ZnInGeAs3 (I-42d), gap: own, wavelength: 365, period: 100, width: 30, height: 150 by r2SCAN with the gap of VASP's r2SCAN, with independent particles => film's refractive index n at 365 nm 3.77, film's extinction coefficient k at 365 nm 1.66
MgZr2Cd (P4mm) by r2SCAN => volume 22.1 Å³ per atom
monoclinic ZrMo2O8 (zirconium molybdate) (#15) by HSE06 => calculated least direct gap 4.46 eV
Hf5Al3C (P63/mcm) by r2SCAN => bulk modulus 124 GPa